Within DFT (r2SCAN), substitutional niobium on the titanium site (NbTi) in TiPdSi [Pnma, #62] (1 in 8) is found to have a lattice constant a of 6.344 Å, a lattice constant b of 3.774 Å, a lattice constant c of 7.387 Å, a mean distance from the doped site to its 15 nearest neighbours of 2.954 Å and a change in volume per atom of 0.276 %.